{"compound": "Sr2Mn2OSe2F2", "space_group": "I4/mmm", "method": "PBEsol+SOC", "maximum local spin moment [μ_B]": 4.164, "max. abs. orbital moment on a single atom [μ_B]": 0.001}
{"compound": "tetragonal LiH2N", "space_group": "P-42_1m, No. 113", "method": "rVV10", "lowest q = 0 optical phonon frequency ν_opt (minus sign if imaginary) [cm-1]": 193.8}
{"compound": "monoclinic PbBe3TeSSe2", "space_group": "Cm, No. 8", "method": "PBEsol", "lowest q = 0 optical phonon frequency ν_opt (minus sign if imaginary) [cm-1]": 73.36, "⟨ε∞⟩": 9.362, "polarization-averaged long-wavelength refractive index": 3.060}
{"compound": "tetragonal AlBN2", "space_group": "P-4m2, No. 115", "method": "LDA", "calculated band gap [eV]": 2.6}